crystal, space group, system, method, remark, surface formation energy [J m⁻²]
CsZnI3, C2/m, "(001) surface, 12.3 Å film", DFT-LDA, -, 0.12
(11-20)-oriented rhombohedral CoFe4Mn2 surface, No. 160, 3.6 Å film, PET-OMat-S (machine-learned potential), -, 2.59
(100)-oriented tetragonal Cs3O4Re surface, No. 121, 13.4 Å film, r2SCAN meta-GGA, -, 0.28
(110)-oriented tetragonal CHf4N3 surface, No. 123, 11.3 Å film, r2SCAN+D3(BJ)+SOC, doubtful: it includes the strain energy of another functional's geometry, 2.08
(11-20)-oriented rhombohedral CdPb4S3Se2 surface, No. 160, 8.3 Å film, DFT-LDA, doubtful: it includes the strain energy of another functional's geometry, 0.43
La2Fe2P2N, C2/m, "(110) surface, 6.9 Å film", r2SCAN meta-GGA, -, 1.36
(100)-oriented tetragonal Cu5Pd2Rh surface, No. 139, 3.8 Å film, DFT-LDA, doubtful: it includes the strain energy of another functional's geometry, 2.31
IrRh4, I4/m, "(110) surface, 4.2 Å film", r2SCAN+D3(BJ)-ATM, -, 3.11
(311)-oriented L12 Ir3Ta surface, No. 221, 5.9 Å film, r2SCAN meta-GGA, -, 3.59
(11-20)-oriented trigonal Cu2Ni7 surface, No. 162, 6.4 Å film, DFT-LDA, doubtful: it includes the strain energy of another functional's geometry, 2.73
(010)-oriented monoclinic Rb2Se5 surface, No. 12, 8.5 Å film, PET-OMat-S+D3(BJ) (machine-learned potential), -, 0.37
CaC4O4, I41/amd, "(110) surface, 4.9 Å film", PET-OMat-S (machine-learned potential), -, 0.33
(110)-oriented orthorhombic Pd3Se surface, No. 63, 4.5 Å film, BLYP, doubtful: it includes the strain energy of another functional's geometry, 0.63
(001)-oriented orthorhombic NiRuSi surface, No. 62, 10.4 Å film, DFT (PBEsol), -, 2.83
Hf6N5, C2/m, "(110) surface, 9.1 Å film", DFT (PBEsol), -, 2.52
(11-20)-oriented rhombohedral Be2Se5Zn3 surface, No. 160, 5.8 Å film, DFT (PBEsol), -, 0.45
TiIr2Ga, I4/mmm, "(100) surface, 8.1 Å film", PET-MAD-S 1.6 (machine-learned potential), -, 2.44
(110)-oriented orthorhombic Rb2Se2Te surface, No. 36, 6.3 Å film, DFT (PBEsol), -, 0.22
Al2Se3, Imm2, "(110) surface, 7.3 Å film", BLYP, doubtful: it includes the strain energy of another functional's geometry, 0.25
sigma-Ni2P2O7, P21/c, "(010) surface, 4.9 Å film", BEEF-vdW, not the ground state; doubtful: it includes the strain energy of another functional's geometry, 0.52
(001)-oriented monoclinic In3S2Se2 surface, No. 12, 6.6 Å film, PET-OMat-S (machine-learned potential), -, 0.17
Mg4RhCu, I422, "(100) surface, 9.5 Å film", rMS-RPBEl, doubtful: it includes the strain energy of another functional's geometry, 1.31
ScPd7Ga2, I4/mmm, "(100) surface, 8.0 Å film", vdW-DF, doubtful: it includes the strain energy of another functional's geometry, 1.28
(100)-oriented tetragonal PuSbTe surface, No. 129, 8.5 Å film, PET-OMat-S (machine-learned potential), -, 0.68
RuPS, P21/c, "(100) surface, 5.3 Å film", rev-vdW-DF2, doubtful: it includes the strain energy of another functional's geometry, 1.57
(100)-oriented monoclinic CoNi2 surface, No. 15, 8.0 Å film, r2SCAN meta-GGA, -, 2.23
(10-10)-oriented hexagonal GaOSc3 surface, No. 194, 10.5 Å film, HSE06 hybrid DFT, doubtful: it includes the strain energy of another functional's geometry, 1.28
(010)-oriented α-dirubidium telluride surface, -, 11.0 Å film, r2SCAN+SOC, doubtful: it includes the strain energy of another functional's geometry, 0.23
(010)-oriented monoclinic La3Pd2Sn4 surface, No. 12, 7.0 Å film, HSE06 hybrid DFT, doubtful: it includes the strain energy of another functional's geometry, 1.05
Nb5Mo4Al, P4/mmm, "(110) surface, 4.6 Å film", r2SCAN meta-GGA, -, 2.51
Cr3Fe, R-3m, "(0001) surface, 4.0 Å film", DFT (PBEsol), -, 3.45
(11-20)-oriented rhombohedral CHf2Mg surface, No. 160, 8.1 Å film, BEEF-vdW, doubtful: it includes the strain energy of another functional's geometry, 2.01